{"compound": "Ru2Al3", "space_group": "I4/mmm, No. 139", "system": "free-standing (101) slab, 0.66 nm thick,, 11 atomic planes thick, aluminum outermost on each side, initially 0.58 Å from the aluminum plane beneath, conduction along [1-1-1] at 300 K", "method": "r²SCAN", "remark": "not checked against measurements", "ballistic conductance per width (Fermi level shifted by -0.2 eV) [G₀/nm]": 3.48, "ballistic conductance per width (Fermi level shifted by -0.1 eV) [G₀/nm]": 3.40, "ballistic conductance per width (Fermi level shifted by +0.1 eV) [G₀/nm]": 3.08, "ballistic conductance per width (Fermi level shifted by +0.2 eV) [G₀/nm]": 2.77}
{"compound": "amorphous 4:1:1 indium-gallium-zinc oxide", "system": "O atom (of a hydroxyl; neighbours In at 2.04 Å (which has 6 O), In at 2.10 Å (6 O); H at 1.025 Å; 1.02 Å from the defect) at interstitial H (charge -1; as a hydroxyl; nearest metals Zn at 2.5 Å, In at 2.5 Å, In at 2.7 Å, In at 2.8 Å and In at 3.0 Å)", "method": "r²SCAN", "remark": "such values missed their lab check; a learned potential made the glass; metals trap two of the electrons, and in HSE06 such forms are almost never as stable as charge +1; includes a lasting rearrangement of the glass", "quadrupole coupling C_Q of ¹⁷O [MHz]": 3.30, "field-gradient asymmetry η": 0.63}
{"compound": "In-Zn-O in the amorphous phase (In:Zn at. ratio 1:3)", "system": "O atom (bonded to 4 Zn; 1.87 Å from the defect) at an O vacancy (charge +2; the missing O was bonded to 4 Zn; nearest metals Zn at 1.5 Å, Zn at 1.9 Å, Zn at 2.8 Å, Zn at 2.9 Å and Zn at 3.0 Å)", "method": "HSE06 on r2SCAN geometries", "remark": "such values missed their lab check; a learned potential made the glass; includes a lasting rearrangement of the glass", "quadrupole coupling C_Q of ¹⁷O [MHz]": -2.39}
{"compound": "Si0.5Ge0.5(100)-(2×1), with one Cl on each dimer atom", "system": "C atom (in C5H5Mg; bonded to H, 2 C and Mg; one of 5 alike) of reacted MgCp2 (turned into C10H10ClMg (with Cl from the slab, on Cl and Si)), coverage 0.82 per nm²", "method": "HSE06 ΔSCF on r2SCAN+rVV10 geometries", "remark": "not checked against measurements; one random arrangement of the alloy; other products may be lower", "core-level C 1s binding-energy shift (relative to C bonded to H, 2 C and Mg in gaseous MgCp2) [eV]": -0.60}
{"compound": "gallium nitride (GaN)", "system": "cadmium replacing gallium neighboring calcium replacing gallium, charge -1, spin 1/2, about Cs symmetry, nucleus: N with 2 Ga at 1.90 Å, 1 Cd at 2.18 Å and 1 Ca at 2.24 Å, with the most spin", "method": "HSE", "isotropic ¹⁴N hyperfine coupling a [MHz]": 25.5, "axial ¹⁴N hyperfine coupling b (A∥ = a + 2b) [MHz]": 35.2, "quadrupole coupling eQVzz/h of ¹⁴N [MHz]": 4.48, "field-gradient asymmetry η": 0.40, "net spin on the atom (in its Voronoi cell) [electrons]": 0.753, "net s spin on the atom (in its PAW sphere) [electrons]": 0.019}
{"compound": "amorphous In-Ga-Zn oxide (In:Ga:Zn = 1:1:4)", "system": "Ga atom (bonded to 4 O at 1.84 to 1.88 Å) (the lower in coupling of 2 such), defect-free, quenched sample 6", "method": "LAK on r2SCAN geometries", "remark": "such values missed their lab check; a learned potential made the glass", "quadrupole coupling C_Q of ⁷¹Ga [MHz]": 9.9}
{"compound": "bare β-Si3N4(10-10)", "system": "C atom (in C2H5Zn; bonded to 2 H, C and Zn) of reacted ZnEt2 (split into C2H5Zn (on N) and C2H5 (on Si)), coverage 0.76 per nm²", "method": "r2SCAN ΔSCF on r2SCAN+rVV10 geometries", "remark": "its lab check passed, but had no case like this; other products may be lower", "core-level C 1s binding energy (from the vacuum level of the adsorbate-free surface, calibrated to one measured line) [eV]": 289.00}
{"compound": "barium-doped Hf0.5Zr0.5O2 in the polar Pca2_1 phase, Ba on 3.12% of cation sites with compensating V_O on 1.56% of O sites", "system": "in-plane lattice fixed to the polar phase's (111) plane at 0% biaxial strain, most stable orientation of this phase, one Zr16Hf15BaO63 special quasirandom structure", "method": "GGA-PBEsol", "remark": "not checked against measurements", "shortest edge of the pseudocubic cell [Å]": 5.040, "middle edge of the pseudocubic cell [Å]": 5.080, "longest edge of the pseudocubic cell [Å]": 5.261}
{"compound": "the reaction SiH2I2* → SiH2I* + I* on Si-terminated tetragonal MoSi2(112) precovered with 6.5 Br per nm²", "system": "1.24 nm² cell", "method": "RPBE//rev-vdW-DF2", "remark": "the surface itself rearranges; the layer has a lower arrangement that the search missed; the barrier may be too high, as the path starts above the reactants' lowest state; the layer rearranges into a higher form than its reference, and a lower one may exist; the reactant is unbound in this method, so this means little", "activation barrier from the adsorbed reactant [eV]": 3.26}
{"compound": "gas-phase dissociative electron attachment e⁻ + ZrPh(OMe)3 → Zr(OMe)3 + Ph⁻", "method": "PBE0-D3(BJ)//ωB97X-D3(BJ)", "remark": "not checked against measurements", "thermochemical threshold energy at 0 K [eV]": 2.48}
{"compound": "gas-phase reaction MoF5 + HCOOH → Mo(HCOO)F4 + HF", "method": "r2SCAN-D4//ωB97X-D3(BJ)", "remark": "the same calculation in ωB97M-V missed its lab check on activation energies; a lower saddle may exist", "activation enthalpy at 298 K (from separated reactants, doublet path) [kJ/mol]": -12.2}
{"compound": "gallium phosphide (GaP)", "system": "interstitial hydrogen neighboring oxygen replacing phosphorus, charge +2, Cs symmetry, local vibrational mode: the 3rd highest of 4, a bend or wag of H across its bond to O", "method": "r²SCAN", "share of the mode's kinetic energy (on the defect's H)": 0.85, "share of the mode's kinetic energy (on the defect's O)": 0.13, "angle of the motion from a ⟨100⟩ direction (for the defect's H) [degrees]": 7}
{"compound": "decomposition of SiH2I2* to SiH2I* + I* over silicon-terminated NbSi2(10-12) with preadsorbed fluorine (16.3 atoms/nm²)", "system": "periodic surface cell of 1.53 square nanometres", "method": "harmonic transition-state theory on optB88-vdW//rev-vdW-DF2", "remark": "the same calculation in rev-vdW-DF2 missed its lab check on clean surfaces' barriers; the layer has a lower arrangement that the search missed; the surface itself rearranges; the layer rearranges into a higher form than its reference, and a lower one may exist; may include a further rebuilding of the surface; only an estimate, as no saddle converged", "log10 of the reaction probability per collision from the gas (300 °C, if the layer doesn't block it)": -19.6}
{"compound": "the second transition state in the aqueous cleavage of the Si-O bond of Si(OH)3-OC2H5 (a cluster model of deposited SiO2) by HF with H3O⁺", "system": "3 further explicit waters, etchant at 1 mol/L, its parts already together, associative path; at this point: Si-O breaks", "method": "B3LYP-D4/C-PCM", "Si-O distance (bond to the leaving group) [Å]": 2.594, "magnitude of the imaginary frequency [cm-1]": 116}
{"compound": "silicon carbide (SiC)", "space_group": "P6_3mc, No. 186", "system": "6H structure, tensile strain applied along [10-10], other strain components free to relax", "method": "r²SCAN", "volume change (at 15% tensile strain) [%]": 12.2, "volume change (at 17.5% tensile strain) [%]": 14.6, "volume change (at 18.8% tensile strain) [%]": 15.9, "volume change (at 20% tensile strain) [%]": 17.2}
{"compound": "aqueous [Zr(C6H5O3)(OH)3(H2O)]", "system": "octahedral, singlet, ligand bound by 1 carbonyl O and 1 phenolic O; ligand, in any protonation state: maltolate", "method": "B3LYP-D4/C-PCM with 12 explicit outer waters", "mean bond length from Zr to the ligand's phenolic O [Å]": 2.172, "mean bond length from Zr to the ligand's carbonyl O [Å]": 2.276, "mean bond length from Zr to hydroxide [Å]": 2.022, "mean bond length from Zr to water [Å]": 2.332, "number of hydrogen bonds donated to the outer waters": 5, "number of hydrogen bonds accepted from the outer waters": 6}